Crystal; Space group; Functional; Remark; Result; lab value
Sr2Ba4C9; C2/m, monoclinic; r²SCAN+rVV10; -; incompressibility 60 GPa; -
Ni3In2Ge; P6/mmm; r²SCAN; -; "density ρ 8.25 g/cm3; E_compound − E_competing phases 74 meV per atom; cohesive energy (E_coh) 3.94 eV/atom; Fermi-level density of states 0.43 per eV per atom"; -
CuTmBaS3; Cmcm, orthorhombic; r²SCAN; 4f moments left out; net spin moment 0.00 Bohr magnetons per atom; -
Zn3Li4S5; I-4m2, tetragonal; r²SCAN; -; incompressibility 61 GPa; -
Pt5Si4; P2_1/m, monoclinic; r²SCAN; -; "shear modulus G 66 GPa; tensile modulus 178 GPa"; -
LaMg2PN4; I-42m; r²SCAN+U ΔSCF, scaled to measurement; -; estimated lowest 4f→5d absorption energy of Ce³⁺ 2.49 eV; -
SnBeAs2; Pna2_1, orthorhombic; r²SCAN+rVV10; -; "density ρ 5.24 g/cm3; cohesive energy (E_coh) 3.61 eV/atom"; -
La2Te2S; Cmc2_1, orthorhombic; r²SCAN+rVV10; -; "density ρ 5.64 g/cm3; E_compound − E_competing phases 40 meV per atom; cohesive energy (E_coh) 5.36 eV/atom"; -
MgLi2GeSe4; Pmn2_1, orthorhombic; r²SCAN+rVV10; -; "shear modulus G 15 GPa; tensile modulus 39 GPa"; -
Pb2WMoO8; I-4; r²SCAN+rVV10; -; "density ρ 7.72 g/cm3; E_compound − E_competing phases 0 meV per atom; cohesive energy (E_coh) 5.67 eV/atom"; PbMo0.5W0.5O4 (alloy, tungstenian wulfenite (chillagite), I41/a): density = 7.5 g/cm³ (single crystal, natural mineral, specific gravity, W:Mo about 1:1)
RbSnBr2Cl; Pnma; HSE; -; "calculated minimum direct band gap 1.78 eV; calculated E_g^SOC 1.57 eV; density ρ 3.68 g/cm3; E_compound − E_competing phases 9 meV per atom"; -
Li3Eu3Te2O12; Ia-3d; r²SCAN; -; ΔH_f -2.30 eV/atom; -